{"formula": "monoclinic BaCoSeSO8", "sg": "Cm", "xc": "r2SCAN", "formation energy per atom [eV atom⁻¹]": -1.68}